First-principles data

With r2SCAN+rVV10, we obtain for spinel Y2ZnSe4 a formation enthalpy of -1.75 eV per atom.
Calculations on InGaHf2Se6 (space group P3m1) with r2SCAN+rVV10 yield a formation enthalpy of -1.17 eV per atom.
With HSE06+D3, we obtain for InPSe2S2 (space group C2) a formation enthalpy of -0.39 eV per atom.
With DFT (r2SCAN), we obtain for Zr3InN (space group Cmcm) a formation enthalpy of -1.06 eV per atom.